{"formula": "elementary step TaBr5* → TaBr4* + Br* on the Si termination of TaSi2(10-12) at 6.5 nm⁻² I precoverage", "case": "A = 1.53 nm²", "xc": "RPBE//rev-vdW-DF2", "remark": "the surface itself rearranges; an adsorbed state may be short-lived; the layer rearranges into a higher form than its reference, and a lower one may exist; the search may have missed a lower arrangement of the layer; only an estimate, as no saddle converged; the reactant is unbound in this method, so this means little", "activation energy from the adsorbed reactant [eV]": 1.86}
{"formula": "Ge(100)-(2×1), with one Br on each dimer atom", "case": "etch step (*Ge)2(*GeBr)GeBr + F2(g) → (*Ge)2GeBrF + *GeBrF (F2 breaking the Ge-Ge dimer bond), 1.28 nm² cell", "xc": "r2SCAN+rVV10", "shorter formed Ge–F bond length, final state [Å]": 1.75, "d_FS(Ge-F), longer of two new bonds [Å]": 1.83}
{"formula": "OH-terminated amorphous InGaZnO4 (6.9 OH nm⁻²)", "case": "C atom (in C8H19N2Ta; bonded to 3 H and C; one of 5 alike) of the adsorbed product of the step O-H* + O-Ta(NtBu)(NEt2)2* → (O)2Ta(NtBu)(NEt2)* + HNEt2 (earlier: Ta(NtBu)(NEt2)3 binds at O-H and loses NEt2 as HNEt2), at a coverage of 0.86/nm²", "xc": "r2SCAN ΔSCF on r2SCAN+rVV10 geometries", "remark": "its lab check passed, but had no case like this; one small patch, and a learned potential made the glass; the surface is metastable, as it has a lower form; the product may have lower forms", "C 1s binding energy (referenced to the vacuum level of the adsorbate-free surface, calibrated to one measured line) [eV]": 288.87}
{"formula": "m-ZrO2(-111) (hydroxylated, 4.5 bridging OH per nm²)", "case": "ordered monolayer of the silanetriol C4H12O3Si (O-H* + R-Si(OH)3 → O-Si(OH)2R* + H2O, R = butyl), coverage 4.51 molecules nm⁻², 2 per surface cell", "xc": "rev-vdW-DF2", "remark": "the silanes aren't cross-linked; includes a rearrangement of the surface", "tail gauche bond count [per cell]": 0, "average number of bonds formed with the substrate [per molecule]": 2, "average Si(molecule)–O(surface) bond distance [Å]": 1.64, "average O(molecule)–Zr(surface) bond distance [Å]": 2.48}
{"formula": "the reaction RhCl3* → RhCl2* + Cl* on Si-terminated MnP-type RhSi(011) (axes b < a < c) precovered with 8.2 I per nm²", "case": "1.58 nm² cell", "xc": "harmonic transition-state theory on optB88-vdW//rev-vdW-DF2", "remark": "the same calculation in rev-vdW-DF2 missed its lab check on clean surfaces' barriers; the layer rearranges into a higher form than its reference, and a lower one may exist; the saddle has no imaginary mode on a rigid slab; may be too fast, as any rise to the separated fragments isn't counted", "log10 of the rate constant of the forward reaction in s⁻¹ at 200 °C": 5.7, "log10 of the rate constant of the forward reaction in s⁻¹ at 300 °C": 7.0, "log10 of the rate constant of the forward reaction in s⁻¹ at 400 °C": 7.8}
{"formula": "an O vacancy with added F near the interface of Al2O3 on In0.5Ga0.5As(110)", "case": "0.3 Å into the amorphous Al2O3 from interface 1, the upper (110) face of In0.5Ga0.5As against Al2O3", "xc": "r²SCAN", "remark": "one site in one model; includes a wider rearrangement of the stack; not checked against measurements", "binding energy of F referenced to interstitial F (5.6 Å into the amorphous Al2O3), Fermi energy at the VBM of In0.5Ga0.5As, positive = bound [eV]": -0.45, "E_bind(F) referenced to F interstitial 5.6 Å deep in a-Al2O3, E_F = (E_V + E_C)/2 of In0.5Ga0.5As, positive for binding [eV]": -0.64, "F binding energy (positive if bound) relative to interstitial F 5.6 Å into amorphous Al2O3, Fermi level at the CBM of In0.5Ga0.5As [eV]": -0.83}
{"formula": "bare tetragonal SrTiO3(001), SrO-ended", "case": "ordered monolayer of the carboxylic acid C13H26O2 (R-COOH → RCOO* + H*, R = dodecyl, H* on a surface anion), coverage 3.3 molecules nm⁻², 1 per surface cell", "xc": "rev-vdW-DF2", "remark": "not checked against measurements", "ΔE_rxn per molecule (vs uncoated surface + gas, negative if favourable) [eV]": -3.15, "monolayer formation energy per unit area from the uncoated surface and the gas (negative if favourable) [eV/nm²]": -10.4}
{"formula": "gallium zinc oxide (amorphous, 2 Ga per 1 Zn)", "case": "Ga atom (bonded to 5 O at 1.85 to 2.02 Å), pristine, quenched model 4", "xc": "HSE06 on r2SCAN geometries", "remark": "such values missed their lab check; a learned potential made the glass", "⁷¹Ga NMR quadrupolar coupling parameter C_Q [MHz]": 8.5}